Simulation summary

Task: estimate the r2SCAN+rVV10 result for LaTeCl (P63mc, No. 186).
Answer: volume 33 Å³/atom

Q: What does DFT-PBE give for MgSnN2 (magnesium tin nitride) (P-4m2, No. 115)?
A: The density is 4.978 g/cm³, the mean distance to the nearest neighbour is 2.099 Å, the lattice constant a is 3.409 Å, the lattice constant c is 4.909 Å and the mean distance from the Mg site to its 4 nearest neighbours is 2.098 Å.

Task: estimate the DFT-PBE result for AgCuO (Cmme) (-1% uniaxial strain along [001]).
Answer: energy relative to the unstrained cell 0.059 meV/atom and uniaxial stress, positive in tension -0.126 GPa

Q: What does SevenNet-0 (machine-learned potential) give for InCu3O2 (Cmce, No. 64) (remark: without LO-TO splitting)?
A: The highest zone-center phonon is 634 cm-1.